Calculated properties

the Y adatom on the Y-terminated (010) surface of CrB-type YSi (lowest-energy termination, no surface reconstruction) was studied in r2SCAN (remark: this method missed its lab check on pure metals' adatoms; uses lower magnetic states in which it wasn't relaxed; this ideal face wouldn't be stable in equilibrium), where its diffusion barrier Em along [001] equals 0.57 eV, its sum of formation and migration energies for diffusion along [001], stoichiometric composition at 300 °C equals 3.00 eV, its migration energy Em for motion across [001] equals 1.29 eV and its activation energy for diffusion perpendicular to [001] (formation + migration), stoichiometric crystal at 300 °C equals 3.73 eV.
a surface vacancy on hcp Ru(10-12) (in a larger cell of 128 sites, ideal cut, lowest-energy termination) was studied in RPBE (remark: the same calculation in r2SCAN missed its lab check on pure metals' adatoms), where its diffusion barrier Em along [010] equals 1.08 eV and its migration energy Em for motion across [010] equals 2.32 eV.
Within PBEsol on r²SCAN geometries, diffusion of interstitial tin in tetragonal tungsten silicide WSi2 (space group I4/mmm) (remark: not checked against measurements; a lower, disordered structure isn't counted) is found to have an in-plane migration barrier, (001) plane of 2.36 eV and an upper bound on the migration barrier for three-dimensional diffusion of 3.76 eV.
Be migration by the interstitial mechanism in InGaZnO4 (space group P2/m) (with its cations ordered, path: the lowest for long-range travel along one line, charge +2) was studied in r2SCAN (remark: not checked against measurements), where its migration barrier equals 1.19 eV.
Zinc-vacancy-assisted migration of zinc-site nickel in zincite (ZnO) (path: the lowest for long-range travel within one plane, charge -2) was studied in HSE06 (remark: not checked against measurements), where its migration barrier equals 1.12 eV.
Within RPBE, the Au vacancy on Au-terminated fluorite AuAl2(100) (lowest-energy termination, no surface reconstruction) (remark: the same calculation in r2SCAN missed its lab check on pure metals' adatoms; its lowest form is 2 × Au vacancy plus Au on Al's site plus Al adatom; a lower path may exist; this ideal face wouldn't be stable in equilibrium) is found to have a migration barrier of 0.64 eV, an effective diffusion barrier, formation energy plus migration barrier, stoichiometric crystal at 300 °C of 0.95 eV and a saddle-point energy relative to the unreconstructed defect of 0.57 eV.
Within r2SCAN, Ge migration by the vacancy mechanism in W (space group Im-3m) (path: the lowest for long-range travel, on W's site, paired with a vacancy of W) is found to have a migration barrier of 2.26 eV.
Within PBEsol, silicon-vacancy-assisted migration of silicon-site antimony in diamond cubic Si (space group Fd-3m) (path: the lowest for long-range travel, charge -1) is found to have a migration barrier of 0.93 eV.
Within DD-PBE0, diffusion of the O vacancy along the (100) twin boundary in monoclinic HfO2 (q = +2 e) (remark: not checked against measurements; no finite-size charge correction) is found to have a diffusion barrier along [010] of 0.99 eV, a diffusion barrier along [001] of 0.82 eV and a lowest-direction migration energy relative to bulk of -0.01 eV.
Within HSE06, diffusion of the Al vacancy along the (01-12) twin boundary in corundum Al2O3 (charge -3) (remark: not checked against measurements; no finite-size charge correction) is found to have a diffusion barrier along [2-1-10] of 0.86 eV, a diffusion barrier along [01-1-1] of 0.99 eV and a lowest-direction migration energy relative to bulk of -1.34 eV.
Within PBEsol, the Hf vacancy on Hf/Si-terminated C49 HfSi2(001) (ideal cut) (remark: the same calculation in r2SCAN missed its lab check on pure metals' adatoms; its lowest form is Si vacancy plus Si on Hf's site; a lower path may exist; this ideal face wouldn't be stable in equilibrium) is found to have a diffusion barrier Em along [100] of 2.13 eV, a sum of formation and migration energies for diffusion along [100], stoichiometric composition at 300 °C of 2.96 eV, a ΔE_mig (∥ [100], relative to lowest metastable state on path) of 2.13 eV and a saddle-point energy Esp for jumps parallel to [100], measured from the unreconstructed defect of 2.07 eV.
Within r2SCAN, the Cu(100) surface vacancy (fcc) (bulk-truncated surface) (remark: this method missed its lab check on pure metals' adatoms) is found to have a migration barrier of 0.49 eV and an activation energy of diffusion, formation plus migration of 1.08 eV.
Within PBEsol, diffusion of the Si self-interstitial along the (101) twin boundary in C54 TiSi2 (in the a<b<c setting) (remark: not checked against measurements; may depend on the cell's width) is found to have a diffusion barrier along [-101] of 0.34 eV, a lowest-direction migration energy relative to bulk of 0.24 eV and a migration barrier in the easiest direction minus the bulk's, plus the segregation energy of 0.55 eV.
Diffusion of interstitial ruthenium in hexagonal tantalum silicide TaSi2 (space group P6222) was studied in optB86b-vdW on r²SCAN geometries (remark: not checked against measurements), where its diffusion barrier along [100] equals 2.04 eV, its 3D migration barrier equals 2.16 eV and its highest saddle-point energy along the Ru diffusion path relative to bulk Ru equals 4.69 eV.
Within optB86b-vdW on r²SCAN geometries, Cu migration by the interstitial mechanism in TiC (space group Fm-3m) (remark: not checked against measurements) is found to have a 3D migration barrier of 2.02 eV, a highest saddle-point energy along the Cu diffusion path relative to bulk Cu of 7.54 eV, a ΔE (true interstitial − most stable form, on a host atom's site) of 0.44 eV and an activation energy for migration as a true interstitial, with no stop on a host atom's site of 1.58 eV.
Within HSE06 on r²SCAN geometries, Al migration by the interstitial mechanism in Nb4N3 (space group I4/mmm) (remark: not checked against measurements; a hybrid on so coarse a k-mesh is unreliable in a metal) is found to have an in-plane migration barrier, (001) plane of 2.90 eV.
Diffusion of interstitial aluminum in cubic tantalum carbide TaC (space group Fm-3m) was studied in HSE06 on r²SCAN geometries (remark: not checked against measurements; a hybrid on so coarse a k-mesh is unreliable in a metal), where its 3D migration barrier equals 2.55 eV.
Diffusion of interstitial potassium in baddeleyite (ZrO2) (path: the lowest for long-range travel along one line, charge +1) was studied in HSE06 (remark: not checked against measurements), where its migration barrier equals 2.07 eV.
A vacancy on the cobalt sublattice (V_Co) in cubic cobalt silicide CoSi2 (space group Fm-3m) was studied in RPBE (remark: the same calculation in r2SCAN missed its lab check on diffusion in compounds), where its migration barrier equals 2.31 eV and its activation enthalpy of diffusion, ΔHf + ΔHm, at stoichiometry and 300 °C equals 3.06 eV.
Nickel-vacancy-assisted migration of nickel-site chromium in MnP-type NiSi (space group Pnma) (path: the lowest for long-range travel along one line) was studied in r2SCAN (remark: not checked against measurements), where its migration barrier equals 2.38 eV.
Al migration by the interstitial mechanism in Ta4N5 (space group I4/m) was studied in optB86b-vdW on r²SCAN geometries (remark: not checked against measurements), where its diffusion barrier along [001] equals 4.89 eV, its upper bound on the migration barrier for three-dimensional diffusion equals 5.11 eV and its highest saddle-point energy along the Al diffusion path relative to bulk Al equals 5.13 eV.
Diffusion of interstitial boron in rutile GeO2 (space group P42/mnm) (path: the lowest for long-range travel along one line, charge +3) was studied in r2SCAN (remark: not checked against measurements), where its migration barrier equals 1.05 eV, its volume of migration, defined as +∂Em/∂p equals 1.9 Å3, its strain derivative of the migration barrier for biaxial strain in the (001) plane (tensile positive) equals -96 meV/%, its minimum strain derivative of the migration barrier over orientations, uniaxial stress along [100] (tensile strain positive) equals -71 meV/% and its upper limit over orientations of the slope of hopping barrier versus tensile strain, uniaxial loading along [100] equals 20 meV/%.
Within HSE06, C migration by the interstitial mechanism in zinc-blende GaP (space group F-43m) (path: the lowest for long-range travel, charge 0) (remark: not checked against measurements) is found to have a migration barrier of 0.94 eV, a volume of migration, defined as +∂Em/∂p of -0.3 Å3, a strain derivative of the migration barrier for biaxial strain in the (001) plane (tensile positive), minimum over orientations of -116 meV/%, a dE_m/dε for in-plane biaxial strain, (001) plane (ε > 0 in tension, max. over orientations) of 100 meV/%, a minimum strain derivative of the migration barrier over orientations, uniaxial stress along [110] (tensile strain positive) of -82 meV/% and an upper limit over orientations of the slope of hopping barrier versus tensile strain, uniaxial loading along [110] of 77 meV/%.
Diffusion of interstitial nickel in wurtzite AlN (path: the lowest for long-range travel within one plane, charge +2) was studied in r2SCAN (remark: not checked against measurements), where its migration barrier equals 1.90 eV and its volume of migration, defined as +∂Em/∂p equals 5.4 Å3.